Task: estimate the r2SCAN+D3(BJ) result for the (11-20) surface of InGa2BAs4 (space group R3m) (7.8 Å film) (remark: doubtful: it includes the strain energy of another functional's geometry).
Answer: surface energy per unit area 0.57 J m⁻²

Task: estimate the r2SCAN result for In substituting for Bi in Sr4GaBi (space group C2/c) (1 in 4).
Answer: cell parameter a 10.42 angstrom, cell length b 15.08 angstrom, c-axis length 7.201 angstrom, doped-site bond distance d$_{avg}$, averaged over the 8 nearest neighbours 3.524 angstrom and relative change in volume per atom 0.288 %

Q: What does PBEsol give for an aluminum dopant on a silicon site in Sc$_{3}$SiC (space group Pm-3m, no. 221) (substituted fraction x = 1/7)?
A: The DOS within ~0.4 eV of E$_{F}$ is 0.406 states/eV per atom.

Task: estimate the r2SCAN result for a chlorine dopant on an arsenic site in chalcopyrite CdSiAs$_{2}$ (substituted fraction x = 1/16).
Answer: substitutional energy 0.58 eV

Task: estimate the rev-vdW-DF2 result for PtSe (space group R-3m).
Answer: V/N 19.9 Å³/atom

Q: What does r2SCAN give for the (010) surface plane of Pb$_{6}$S$_{2}$SeTe$_{3}$ (space group C2/m, no. 12) (19.7 Å thick)?
A: The average nearest-neighbour interatomic distance is 2.959 angstrom, the height difference between the highest and lowest nuclei in the film is 18.18 angstrom and the minimum interatomic distance is 2.806 angstrom.

Q: What does HSE06 give for the (110) surface plane of Fr$_{3}$Bi intermetallic (space group Fm-3m, no. 225) (13.3 Å thick) (remark: doubtful: this k-mesh is coarse for a metal)?
A: The E$_{vac}$ − E$_{CBM}$ is 2.14 eV.

Q: What does PBEsol give for TiPdNiSn intermetallic (space group F-43m, no. 216)?
A: The lowest optical-branch frequency at the BZ center (negative for an imaginary mode) is 88.01 cm^-1.

Task: estimate the N12 result for Sc4AgZn2Al (space group R-3m).
Answer: DOS within ~0.2 eV of E$_{F}$ 0.809 states/eV per atom

Q: What does r2SCAN give for the (100) surface plane of MnCo intermetallic (space group Pmma, no. 51) (5.8 Å thick) (remark: doubtful)?
A: The surface energy per unit area is 1.17 J m⁻².

Task: estimate the PBEsol result for the (101) surface plane of calcium ruthenium phosphide (CaRuP) (space group P4/nmm, no. 129) (10.4 Å thick) (remark: doubtful: the cells may differ in a second way, such as a distortion that only some of them made, so their differences needn't come from the stated change).
Answer: work function φ 3.35 eV

Task: estimate the PBEsol result for Br substituting for S (site 2 of 3) in Ba2Sn3S8 (space group C2/m) (1 in 16).
Answer: substitutional energy -0.43 eV

Task: estimate the HSEsol result for IrSiTe (space group P2$_{1}$/c, no. 14).
Answer: calculated lowest direct band-gap energy E$_{dir}$ 1.842 eV

Q: What does AM05 give for ordered Zn$_{0.2}$Cd$_{0.4}$Hg$_{0.4}$Se$_{0.4}$Te$_{0.6}$ (space group Cm, no. 8) (remark: doubtful: it includes the strain energy of another functional's geometry)?
A: The formation enthalpy is -0.32 eV per atom.

Q: What does HSE06 give for a tellurium dopant on an iodine site (3-fold site) in ordered Cs$_{0.4}$Li$_{0.6}$I (space group C2/m, no. 12) (doped with 6.67% tellurium)?
A: The cell parameter a is 16.80 angstrom, the cell length b is 4.807 angstrom, the c-axis length is 10.89 angstrom, the doped-site bond distance d$_{avg}$, averaged over the 3 nearest neighbours is 2.883 angstrom and the relative change in volume per atom is 0.583 %.

Task: estimate the LDA result for a phosphorus dopant on a sulfur site in ordered WS$_{0.5}$Se$_{0.5}$Te (space group P3m1, no. 156) (substituted fraction x = 1/4) (remark: doubtful: it includes the strain energy of another functional's geometry).
Answer: substitutional energy 1.39 eV

Q: What does r2SCAN give for a neutral Ir vacancy (11-fold site) in ScIr6Si4 (space group P-6m2) (33-atom cell)?
A: The mean outward NN displacement Δr around the defect is -0.051 angstrom and the displacement d$_{max}$ of the most displaced host atom is 0.175 angstrom.

Task: estimate the r2SCAN result for a hafnium dopant on a niobium site in Y$_{2}$NbIr$_{3}$ intermetallic (space group P6$_{3}$/mmc, no. 194) (substituted fraction x = 1/6).
Answer: DOS within ~0.4 eV of E$_{F}$ 0.616 states/eV per atom

Task: estimate the MACE-MPA-0+D3(BJ) (machine-learned potential) result for CuC$_{2}$N$_{3}$ (space group Cmcm, no. 63).
Answer: formation enthalpy 0.27 eV per atom

Q: What does PBEsol give for the (010) surface of Zr3Pt3ZnAl2 (space group Amm2) (6.1 Å film) (remark: doubtful)?
A: The DOS within ~0.2 eV of E$_{F}$ is 1.100 states/eV per atom.

Q: What does r2SCAN give for C substituting for B (next to 4 As) in B4PAs2Sb (space group R3m) (1 in 16)?
A: The calculated occupied-unoccupied gap is 0.000 eV.

Task: estimate the MACE-MPA-0 (machine-learned potential) result for RuSn$_{3}$Pb$_{5}$ intermetallic (space group Amm2, no. 38).
Answer: bulk elastic modulus 45 GPa

Q: What does rVV10 give for a neutral sulfur vacancy defect (next to 2 Hf and 1 Ti) in ordered Hf$_{0.5}$Ti$_{0.5}$S$_{2}$ (space group P2$_{1}$/m, no. 11) (supercell of 36 atoms) (remark: doubtful: the moment doesn't fit the electron count, so bands are partly filled on this k-mesh)?
A: The net spin magnetic moment per cell is 1.78 μB and the maximum site-projected spin moment is 0.265 μB.

When TaNO (P21/c) is measured, the band gap is 2.5 eV (approximate value).
Task: estimate the DSH result for beta-TaNO.
Answer: calculated largest spacing between adjacent energy levels near the Fermi level 3.175 eV and calculated occupied-unoccupied gap 3.175 eV

Q: What does r2SCAN give for a neutral selenium vacancy defect (site 4 of 5) in ordered Sn$_{0.125}$Ge$_{0.875}$Se$_{0.875}$Te$_{0.125}$ (space group Pmm2, no. 25) (32-atom host supercell, chemical potentials taken from the elemental phases) (remark: doubtful: the cells may differ in a second way, such as a distortion that only some of them made, so their differences needn't come from the stated change)?
A: The formation energy is 1.62 eV.

Q: What does PBEsol give for the (010) surface plane of Co$_{2}$PtNi$_{4}$ intermetallic (space group Imm2, no. 44) (5.2 Å thick)?
A: The magnetic moment is 1.00 μ_B/atom.

Q: What does r2SCAN give for Mn$_{2}$Ni$_{2}$PdCu intermetallic (space group I4/mmm, no. 139)?
A: The DOS within ~0.4 eV of E$_{F}$ is 0.399 states/eV per atom, the spin polarization ratio near the Fermi energy is -27.46 %, the maximum site-projected spin moment is 3.875 μB and the formation energy referenced to the P4/mmm phases of Mn$_{2}$Pd$_{3}$Cu and Mn$_{2}$Ni$_{3}$Cu is 36.01 meV/atom.

Q: What does HSE06 give for the (11-20) surface plane of SrCoAsO$_{6}$ (space group P312, no. 149) (4.9 Å thick)?
A: The surface energy per unit area is 0.46 J m⁻².

Task: estimate the r2SCAN result for Cl substituting for Se (next to 1 Nb and 2 Ti) in a sheet of Nb2TiSe6 (1 in 18).
Answer: work function φ 5.27 eV

Q: What does optPBE-vdW give for the (110) surface of MgSc3Ru2 (space group P4/mmm) (4.5 Å film)?
A: The work function φ is 3.91 eV.

Q: What does PBEsol+U give for the (001) surface plane of yttrium nickel fluoride (Y$_{2}$NiF$_{8}$) (space group C2/m, no. 12) (8.6 Å thick)?
A: The magnetic moment is 0.18 μ_B/atom.

Q: What does PBEsol give for an antimony dopant on a bismuth site in lanthanum scandium bismuth oxide (LaSc$_{2}$BiO$_{6}$) (space group Pmm2, no. 25) (substituted fraction x = 1/4)?
A: The substitutional energy is -0.19 eV.